First-principles data

With optB88-vdW, we obtain for Y3Zn2Ga (#123) (remark: doubtful: it includes the strain energy of another functional's geometry) a heat of formation of -0.49 eV per atom. Calculations on MgAu2ZnAl (#156) with r2SCAN yield a heat of formation of -0.43 eV per atom. Calculations on MgAl2Se4 (#166) with r2SCAN+rVV10 yield a heat of formation of -1.13 eV per atom. Calculations on NaPt2Se3 (#166) with LDA yield a heat of formation of -0.54 eV per atom. With r2SCAN, we obtain for CaCuSn (#129) a heat of formation of -0.47 eV per atom. Calculations on CaAsH (#11) with PBEsol+SOC yield a heat of formation of -0.71 eV per atom. With WC, we obtain for GaAl6BN8 (#216) (remark: doubtful: it includes the strain energy of another functional's geometry) a heat of formation of -1.37 eV per atom. With PBEsol, we obtain for Pt2CoIn (#123) a heat of formation of -0.18 eV per atom. Calculations on BeZnCd2SeTe3 (Amm2) with PBEsol yield a heat of formation of -0.40 eV per atom. Calculations on AuSn2Sb (#166) with r2SCAN yield a heat of formation of -0.03 eV per atom. With RPA@r2SCAN, we obtain for Ba2CdH6 (Fm-3m) a heat of formation of -0.33 eV per atom. Calculations on HfPtZn (#189) with r2SCAN yield a heat of formation of -0.88 eV per atom.